Relaxed structures from a DFT study of a Si vacancy near the interface of Si3N4 on Si(001)

They can include metastable forms and reference structures, such as a clean host or a free molecule. Learned potentials proposed many of the starting structures, and made any amorphous part.

A periodic cell (H36N144Si325, charge -1, net moment 1 μB), relaxed in HSE06:
505
Lattice="11.5491 11.5491 0 -11.5491 11.5491 0 0.5542 0.4135 28.1478" pbc="T T T"
Si -4.985 8.944 0.039
Si 6.556 8.942 0.026
N -4.678 15.082 0.036
N 6.873 15.08 0.041
N -0.132 5.012 0.114
N -4.991 10.63 0.133
N 6.547 10.629 0.119
N -0.134 16.558 0.112
H 0.096 5.986 0.263
H 0.087 17.535 0.252
N -7.504 15.495 0.465
N 4.047 15.493 0.468
N -7.393 11.77 0.584
N 4.155 11.766 0.573
Si -1.837 12.003 0.8
Si 9.708 11.999 0.803
Si -1.62 4.553 0.985
Si -1.823 8.471 0.962
Si -1.62 16.099 0.987
Si -1.835 20.019 0.963
Si 2.493 3.464 1.144
Si 2.493 15.012 1.145
Si -9.001 11.518 1.244
Si 2.548 11.518 1.237
Si 5.647 15.35 1.216
Si -5.904 15.35 1.211
Si 2.824 7.722 1.348
Si 2.824 19.272 1.349
Si -5.904 11.407 1.417
Si 5.642 11.406 1.409
Si -6.332 7.832 1.559
Si 5.217 7.832 1.555
Si -1.582 2.365 2.217
Si -1.581 13.913 2.219
Si 2.133 5.657 2.346
Si 2.131 17.207 2.346
Si -1.768 6.391 2.373
Si -1.774 17.938 2.374
Si -5.658 5.806 2.511
Si -1.91 10.203 2.483
Si 9.632 10.2 2.485
Si -5.659 17.354 2.508
Si -9.382 9.636 2.587
Si 2.169 9.638 2.584
Si -5.557 13.464 2.573
Si 5.992 13.461 2.573
Si -9.274 13.357 2.705
Si 2.274 13.355 2.703
Si -5.828 9.674 2.939
Si 5.718 9.676 2.934
Si 0.193 6.052 3.698
Si -3.514 13.708 3.72
Si 8.036 13.707 3.72
Si 0.189 17.602 3.697
Si 0.207 2.149 3.782
Si -3.668 6.049 3.767
Si 0.105 9.88 3.77
Si 0.206 13.697 3.784
Si -3.672 17.596 3.767
Si 0.098 21.426 3.77
Si 3.972 5.769 3.887
Si 3.972 17.316 3.885
Si -3.716 9.843 3.955
Si 7.825 9.846 3.956
Si -7.399 13.477 4.058
Si 4.15 13.476 4.056
Si -7.705 9.731 4.227
Si 3.844 9.733 4.228
Si -3.62 4.078 5.109
Si 0.186 4.107 5.107
Si 0.179 7.919 5.138
Si -3.62 15.625 5.112
Si 0.185 15.658 5.105
Si 0.165 19.466 5.143
Si 0.168 0.226 5.185
Si -3.686 7.878 5.242
Si 7.848 7.878 5.237
Si -3.654 11.819 5.218
Si 0.169 11.775 5.19
Si 7.894 11.82 5.222
Si 3.953 7.694 5.321
Si -7.5 15.475 5.301
Si 4.049 15.473 5.301
Si 3.952 19.241 5.315
Si -7.541 11.669 5.496
Si 4.008 11.672 5.496
Si -1.721 4.058 6.505
Si -1.724 7.842 6.548
Si -1.719 15.608 6.506
Si -1.75 19.391 6.548
Si 2.065 4.031 6.56
Si -5.613 7.829 6.592
Si 2.026 7.842 6.617
Si 5.931 7.833 6.603
Si -1.739 11.732 6.588
Si 9.813 11.733 6.588
Si -5.527 15.578 6.557
Si 2.063 15.578 6.559
Si 6.023 15.577 6.555
Si 2.022 19.387 6.607
Si -9.538 11.749 6.682
Si -5.531 11.73 6.68
Si 6.015 11.737 6.683
Si 2.014 11.755 6.686
Si -1.743 2.157 7.904
Si -1.721 5.932 7.942
Si -1.735 9.764 7.919
Si 9.802 9.764 7.918
Si -1.732 13.705 7.904
Si -1.751 17.483 7.944
Si 2.036 2.151 7.978
Si -5.575 5.924 7.955
Si 2.057 5.926 7.966
Si -5.571 9.746 7.961
Si -9.485 9.76 7.961
Si 2.07 9.77 7.969
Si 5.974 9.757 7.969
Si -5.569 13.692 7.972
Si 2.039 13.704 7.987
Si 5.978 13.697 7.98
Si -5.582 17.472 7.964
Si 2.05 17.474 7.958
Si 0.128 2.156 9.332
Si -3.652 5.939 9.306
Si 4.011 5.947 9.292
Si -3.644 9.719 9.306
Si -7.529 9.764 9.282
Si 0.159 9.758 9.329
Si 4.021 9.78 9.298
Si 7.896 9.753 9.316
Si -7.54 13.694 9.28
Si -3.631 13.704 9.3
Si 0.135 13.706 9.345
Si 4.009 13.705 9.295
Si 7.91 13.706 9.313
Si -3.675 17.474 9.333
Si 0.153 17.474 9.335
Si 4.01 17.495 9.274
Si 0.149 21.276 9.319
Si 0.175 5.911 9.359
Si -3.617 11.717 10.54
Si -7.532 11.719 10.568
Si 0.166 11.731 10.618
Si 4.018 11.737 10.595
Si 7.893 11.74 10.595
Si 11.673 11.712 10.563
Si 3.998 4.049 10.68
Si -3.661 4.067 10.721
Si -3.662 7.812 10.724
Si 0.157 7.837 10.716
Si 7.893 7.837 10.706
Si 4.017 7.851 10.686
Si -3.696 15.583 10.749
Si 0.155 15.61 10.748
Si 4 15.618 10.684
Si 0.165 19.364 10.735
Si 4.014 19.386 10.675
Si 0.191 4.03 10.777
Si -5.548 11.736 11.83
Si -9.499 11.725 11.863
Si 2.099 11.768 11.95
Si 5.954 11.785 11.916
Si 5.949 7.861 12.049
Si -1.749 11.671 11.957
Si 9.796 11.675 11.959
Si 5.918 15.64 12.049
Si 2.154 4.012 12.14
Si -1.744 4.062 12.103
Si -5.624 7.813 12.061
Si -1.75 7.781 12.112
Si 2.093 7.86 12.069
Si -5.678 15.562 12.089
Si -1.764 15.609 12.104
Si 2.107 15.637 12.097
Si -1.758 19.329 12.108
Si 2.115 19.374 12.091
Si -5.564 9.856 13.201
Si 9.8 9.762 13.345
Si 2.066 9.869 13.319
Si 5.988 9.886 13.272
Si -5.693 13.533 13.322
Si -1.761 13.595 13.28
Si 9.822 13.6 13.283
Si 5.892 13.684 13.322
Si 2.07 21.408 13.262
Si -1.764 9.763 13.351
Si -9.379 13.517 13.36
Si 2.139 13.664 13.357
Si 5.932 5.946 13.479
Si 2.094 5.963 13.523
Si -1.733 5.91 13.605
Si -1.763 17.46 13.603
Si 2.131 17.502 13.588
Si 5.89 17.484 13.55
Si -7.497 10.336 14.412
Si 4.044 10.136 14.54
Si -3.718 13.542 14.541
Si 7.866 13.566 14.541
Si 0.201 2.008 14.606
Si 0.168 13.571 14.597
Si -3.712 9.75 14.659
Si 0.151 9.782 14.707
Si 7.873 9.754 14.681
Si -7.523 12.817 14.7
Si 0.176 21.335 14.684
Si 4.03 6.252 14.822
Si 4.025 13.814 14.788
Si -3.734 5.852 14.921
Si -3.755 17.373 14.937
Si 0.232 5.896 15.002
Si 0.208 17.477 14.985
Si 4.024 17.636 15.078
Si 4.117 8.35 15.937
Si -7.442 8.507 15.917
Si -3.803 11.705 15.945
Si 0.063 11.723 16.021
Si 7.881 11.727 15.953
Si 11.702 11.708 16.02
Si 0.267 3.76 16.136
Si -3.787 7.885 16.134
Si 7.775 7.87 16.134
Si 4.009 11.902 16.128
Si -3.745 15.255 16.102
Si 0.154 15.339 16.102
Si 7.891 15.293 16.084
Si 0.283 7.974 16.231
Si 0.297 19.545 16.227
Si 4 15.434 16.569
Si -7.558 13.243 17.037
H -1.925 9.809 17.115
H 9.615 9.812 17.128
Si -1.707 3.162 17.278
Si -1.813 8.318 17.3
Si -1.921 12.214 17.268
Si 9.748 12.236 17.297
Si -1.782 14.697 17.277
Si -1.799 19.869 17.291
Si 5.907 8.537 17.444
Si -5.662 8.57 17.44
Si 2.345 8.681 17.38
Si 6.034 11.711 17.387
Si 1.973 11.793 17.389
Si 2.353 20.282 17.394
Si -5.591 11.757 17.527
Si -9.55 11.856 17.504
Si 6.181 14.778 17.642
Si -5.353 14.525 17.743
Si 1.807 14.866 17.724
Si 1.838 3.095 17.856
N -5.519 10.13 18.206
N 6.071 10.135 18.168
N 2.105 10.249 18.242
N -9.432 10.262 18.28
N 2.774 7.419 18.514
N 6.282 13.111 18.459
N 1.623 13.195 18.471
N 2.768 18.994 18.508
N 1.28 1.52 18.587
N -4.895 12.953 18.622
H -5.226 6.621 18.66
H 6.358 6.629 18.715
N 5.642 7.348 18.684
N -5.927 7.356 18.657
N -1.74 3.988 18.878
H 0.046 7.181 18.866
H 6.81 10.095 18.88
N -1.751 15.514 18.885
N 6.66 15.886 18.947
N 1.333 16.068 18.939
H 0.042 18.746 18.869
N 1.337 4.433 18.983
H -4.819 10.097 18.953
N -4.882 15.8 18.955
N 4.026 5.058 19.415
Si 4.179 6.79 19.372
N -0.414 9.888 19.435
Si -1.622 11.155 19.384
Si 9.9 11.151 19.444
N 4.018 16.647 19.424
Si 4.166 18.385 19.376
Si 1.367 7.32 19.513
Si 1.364 18.888 19.512
N -0.426 21.448 19.451
Si -1.723 8.717 19.616
Si -1.722 20.257 19.603
Si -3.311 4.066 19.678
Si -3.321 15.589 19.709
Si -0.22 4.205 19.784
Si 1.249 10.143 19.777
Si -0.221 15.782 19.756
Si 1.24 21.705 19.801
Si 0.785 12.914 20.038
N 8.717 10.035 20.086
N -2.787 10.075 20.13
Si 0.616 1.296 20.173
Si 2.482 4.868 20.242
N -0.875 12.42 20.207
Si 6.418 13.253 20.217
Si -6.178 15.784 20.161
Si 5.374 15.855 20.182
Si -5.021 13.193 20.319
Si 2.472 16.444 20.253
H -1.493 13.205 20.38
N 1.649 8.72 20.525
N 10.535 12.316 20.467
N 1.635 20.275 20.535
N 7.818 14.186 20.636
N 0.419 2.877 20.714
H 9.919 13.08 20.726
N -6.413 14.179 20.687
N -3.687 14.191 20.725
N 5.105 14.262 20.704
N 0.513 14.468 20.662
N 1.761 6.319 20.789
N 1.6 11.532 20.794
N 1.754 17.887 20.793
H -7.533 10.245 20.904
H 4.006 10.236 20.881
N -10.003 11.506 20.876
N -2.24 7.767 20.994
N -2.231 19.313 20.99
N -3.153 5.06 21.09
H -5.423 8.635 21.101
H 6.122 8.65 21.074
N -3.145 16.619 21.104
N 4.169 7.143 21.156
N 4.16 18.727 21.16
N -0.596 5.07 21.285
N -0.584 16.615 21.264
Si 2.593 7.703 21.504
N 5.999 12.122 21.505
Si 2.58 19.275 21.516
H -5.027 5.798 21.582
Si -3.186 9.22 21.603
Si 8.355 9.208 21.589
N -5.51 12.094 21.59
N -5.771 16.595 21.643
H -5.016 17.264 21.571
Si -1.944 6.155 21.688
N 6.629 9.225 21.743
N 5.785 16.66 21.655
Si -1.934 17.708 21.687
N 3.091 4.352 21.8
N -4.911 9.216 21.76
N 3.095 15.933 21.805
N -7.548 10.405 21.911
N 4 10.406 21.886
Si -0.28 15.046 22.05
Si -3.221 15.183 22.047
Si 8.283 15.163 22.012
Si -0.321 3.509 22.083
Si 4.295 5.67 22.184
Si 2.659 11.48 22.216
Si -6.659 13.32 22.169
Si 4.892 13.346 22.157
Si 4.288 17.26 22.196
Si -5.834 10.56 22.333
Si 5.711 10.582 22.289
Si -8.9 11.466 22.251
N -1.788 2.805 22.416
N -8.375 13.113 22.379
N 3.178 13.129 22.358
N -1.739 14.366 22.431
H 0.051 8.725 22.455
H 0.057 20.288 22.46
Si 2.502 3.098 22.834
H -0.528 11.586 22.812
H 11.019 11.58 22.814
Si 2.517 14.662 22.83
N -0.236 7.955 23.045
N -0.231 19.515 23.045
N 2.418 8.075 23.092
N 2.42 19.631 23.108
N 0.818 3.054 23.238
N -2.565 9.549 23.234
N 8.978 9.549 23.22
N 0.839 14.6 23.223
N -2.266 6.427 23.423
N -2.249 17.976 23.426
N 7.973 15.374 23.729
Si -1.723 8.09 23.824
N -9.446 10.84 23.83
N 2.097 10.845 23.79
N -0.654 11.541 23.82
N 10.894 11.535 23.825
N -6.107 13.571 23.832
N 5.445 13.577 23.818
N -3.54 15.37 23.75
Si -1.722 19.644 23.82
N 4.235 5.932 23.897
Si 1.118 7.424 23.921
N -3.315 12.502 23.887
N 8.224 12.501 23.875
Si -2.428 13.971 23.934
Si 9.089 13.981 23.928
N 4.23 17.498 23.908
Si 1.115 18.978 23.929
N -5.479 10.807 24.039
N 6.06 10.822 24.002
N 1.376 5.786 24.101
N 1.375 17.339 24.098
H 4.434 7.927 24.235
Si -2.312 11.086 24.19
Si 9.233 11.086 24.18
Si 2.669 9.253 24.288
H 4.431 19.472 24.265
Si 2.669 20.798 24.318
N 3.085 3.518 24.375
Si 6.589 12.426 24.448
N 3.096 15.077 24.37
Si -3.156 5.34 24.488
H 0.62 5.274 24.544
Si -4.956 12.424 24.456
H 0.618 16.825 24.537
Si -3.135 16.888 24.499
Si 2.845 5.192 24.739
N -7.25 8.826 24.709
N 4.3 8.829 24.68
Si 2.843 16.749 24.744
Si 0.81 11.548 24.768
Si 0.45 14.299 24.844
Si 0.801 23.092 24.783
Si 0.434 2.747 24.855
N -4.504 6.307 24.903
N -4.497 17.842 24.901
Si 5.501 5.633 25.011
Si 5.497 17.193 25.018
N -1.276 2.528 25.087
N -1.253 14.066 25.1
Si -7.082 14.334 25.073
Si 4.475 14.341 25.069
N 1.409 8.444 25.303
Si -5.989 9.763 25.315
Si 5.559 9.769 25.281
N 1.404 19.984 25.321
N 1.29 1.487 25.549
N -1.444 8.405 25.549
N 1.309 13.038 25.533
N -1.448 19.956 25.546
N -6.316 15.685 25.79
N 5.239 15.691 25.789
N 0.399 4.089 25.916
N -2.736 10.834 25.866
N 8.805 10.834 25.855
N 0.416 15.639 25.906
N -2.428 4.905 26.021
N -2.406 16.456 26.032
N 0.355 10.72 26.141
Si 0.121 9.045 26.245
N -4.971 12.55 26.203
N 6.577 12.551 26.192
N 0.343 22.265 26.153
Si -1.241 3.738 26.262
N -4.563 8.836 26.301
N 6.984 8.835 26.284
Si 8.821 9.224 26.35
N -7.621 13.27 26.322
N 3.936 13.276 26.317
Si -1.221 15.284 26.267
Si 0.114 20.59 26.255
Si 6.768 7.069 26.448
Si -2.722 9.223 26.358
N 2.82 5.332 26.484
Si -4.78 7.071 26.457
N 4.755 10.571 26.522
N 2.824 16.883 26.487
N 5.192 6.514 26.559
N -6.792 10.566 26.553
N 5.193 18.066 26.57
Si -9.238 13.262 26.949
Si 2.318 13.265 26.941
H -7.521 10.037 27.008
H 4.031 10.035 26.977
Si -3.546 11.932 27.042
Si 8.001 11.93 27.034
Si -6.508 12.175 27.011
Si 5.042 12.173 27.002
Si 4.444 5.059 27.065
Si 4.447 16.608 27.07
Si 1.428 4.57 27.165
Si 1.432 16.12 27.165
H -1.307 3.256 27.643
Si -2.962 5.089 27.689
N -3.766 6.582 27.711
H -1.271 14.81 27.652
Si -2.959 16.639 27.692
N -3.767 18.132 27.704
Si 0.451 11.078 27.818
Si 0.448 22.622 27.829
N 2.072 3.18 27.944
N -2.517 12.873 27.912
N 9.03 12.864 27.91
N 2.076 14.729 27.941
N 0.056 9.255 28.014
N -9.515 11.883 28.007
N 2.037 11.886 27.998
N 0.051 20.797 28.024
H -3.167 7.315 28.079
H 2.998 8.32 28.067
N -2.702 8.992 28.065
N 8.84 8.996 28.058
H -3.783 14.53 28.128
H 7.766 14.527 28.132
H -3.17 18.866 28.072
H 2.998 19.87 28.067
